Task: estimate the PBE0-D4//rev-vdW-DF2 result for solid Ir(C6H8)(C5H4Me) (C6H8 has SMILES C1=CCCC=C1) (molecular crystal, space group P21/c, Z = 4 in the primitive cell) (remark: the same calculation in rev-vdW-DF2 missed its lab check on differences between like compounds; melting and decomposition are ignored; this method overstates metal-organics' vapor pressures, on average over tenfold).
Answer: vapour pressure at 25 °C expressed as log₁₀(p/Pa) 1.0, vapour pressure at 75 °C expressed as log₁₀(p/Pa) 3.2, vapour pressure at 125 °C expressed as log₁₀(p/Pa) 4.9 and temperature giving 1 Torr saturation vapor pressure over the solid 322 K

Q: What does r²SCAN-D4//rev-vdW-DF2 give for solid Mo(C5H12N2S)(CO)5 (C5H12N2S has SMILES CN(C)C(=S)N(C)C) (molecular crystal, space group P21/c, Z = 4 in the primitive cell) (remark: the same calculation in rev-vdW-DF2 missed its lab check on differences between like compounds; melting and decomposition are ignored; this method overstates metal-organics' vapor pressures, on average over tenfold)?
A: The vapour pressure at 25 °C expressed as log₁₀(p/Pa) is -2.2, the vapour pressure at 75 °C expressed as log₁₀(p/Pa) is 0.8, the vapour pressure at 125 °C expressed as log₁₀(p/Pa) is 3.0, the vapour pressure at 175 °C expressed as log₁₀(p/Pa) is 4.7 and the temperature giving 1 Torr saturation vapor pressure over the solid is 377 K.

Task: estimate the rev-vdW-DF2 result for solid Co(C8H12)(C9H7) (C8H12 has SMILES CC1=C(C)C(C)=C1C, C9H7 has SMILES c1cc[c-]2cccc2c1) (molecular solid, space group P21, 2 formula units in the primitive cell) (remark: this method missed its lab check on differences between like compounds; melting and decomposition are ignored; this method overstates metal-organics' vapor pressures, on average over tenfold; a very soft mode may overstate the entropy and pressure; this functional's sublimation energies depend on the pseudopotentials).
Answer: vapour pressure at 25 °C expressed as log₁₀(p/Pa) -0.6, vapour pressure at 75 °C expressed as log₁₀(p/Pa) 1.9, vapour pressure at 125 °C expressed as log₁₀(p/Pa) 3.7 and temperature giving 1 Torr saturation vapor pressure over the solid 354 K

Q: What does r²SCAN+rVV10//rev-vdW-DF2 give for solid Zn(C11H22N2OPS)2 (C11H22N2OPS has SMILES CC(C)P([S-])(=NC(=O)N1CCCC1)C(C)C) (molecular crystal, space group P-1, Z = 2 in the primitive cell) (remark: the same calculation in rev-vdW-DF2 missed its lab check on differences between like compounds; melting and decomposition are ignored; a very soft mode may overstate the entropy and pressure)?
A: The vapour pressure at 25 °C expressed as log₁₀(p/Pa) is -13.7, the vapour pressure at 200 °C expressed as log₁₀(p/Pa) is -0.5, the vapour pressure at 250 °C expressed as log₁₀(p/Pa) is 1.6, the vapour pressure at 300 °C expressed as log₁₀(p/Pa) is 3.3 and the temperature giving 1 Torr saturation vapor pressure over the solid is 538 K.

Q: What does PBE0-D4//rev-vdW-DF2 give for solid Ga(C4H10NO)(Me)2 (C4H10NO has SMILES CNCCC[O-]) (molecular solid, space group P21, 2 formula units in the primitive cell) (remark: the same calculation in rev-vdW-DF2 missed its lab check on differences between like compounds; melting and decomposition are ignored; this method overstates metal-organics' vapor pressures, on average over tenfold)?
A: The vapour pressure at 25 °C expressed as log₁₀(p/Pa) is -3.1, the vapour pressure at 100 °C expressed as log₁₀(p/Pa) is 0.8, the vapour pressure at 150 °C expressed as log₁₀(p/Pa) is 2.6, the vapour pressure at 200 °C expressed as log₁₀(p/Pa) is 4.0 and the temperature giving 1 Torr saturation vapor pressure over the solid is 409 K.

Task: estimate the r²SCAN+rVV10//rev-vdW-DF2 result for MoF6(s) (molecular solid crystallizing in Pnma with 4 formula units in the primitive cell) (remark: the same calculation in rev-vdW-DF2 missed its lab check on differences between like compounds; melting and decomposition are ignored; the volume may be wrong, to judge by measurements).
Answer: vapour pressure at -175 °C expressed as log₁₀(p/Pa) -13.3, vapour pressure at -125 °C expressed as log₁₀(p/Pa) -4.2, vapour pressure at -75 °C expressed as log₁₀(p/Pa) 0.2, vapour pressure at 25 °C expressed as log₁₀(p/Pa) 4.5 and temperature giving 1 Torr saturation vapor pressure over the solid 232 K

Task: estimate the r²SCAN-D4//rev-vdW-DF2 result for solid Cd(Me)2 (molecular crystal, space group P21/c, Z = 4 in the primitive cell) (remark: the same calculation in rev-vdW-DF2 missed its lab check on differences between like compounds; melting and decomposition are ignored; this method overstates metal-organics' vapor pressures, on average over tenfold).
Answer: vapour pressure at -100 °C expressed as log₁₀(p/Pa) -3.8, vapour pressure at -50 °C expressed as log₁₀(p/Pa) 0.1, vapour pressure at 0 °C expressed as log₁₀(p/Pa) 2.4, vapour pressure at 25 °C expressed as log₁₀(p/Pa) 3.3 and temperature giving 1 Torr saturation vapor pressure over the solid 265 K

Task: estimate the rev-vdW-DF2 result for solid Zn(tmeda)Cl2 (molecular crystal, space group P21/c, Z = 4 in the primitive cell) (remark: this method missed its lab check on differences between like compounds; melting and decomposition are ignored; this method overstates metal-organics' vapor pressures, on average over tenfold; this functional's sublimation energies depend on the pseudopotentials).
Answer: vapour pressure at 25 °C expressed as log₁₀(p/Pa) -5.6, vapour pressure at 150 °C expressed as log₁₀(p/Pa) 0.6, vapour pressure at 200 °C expressed as log₁₀(p/Pa) 2.2, vapour pressure at 250 °C expressed as log₁₀(p/Pa) 3.4 and temperature giving 1 Torr saturation vapor pressure over the solid 472 K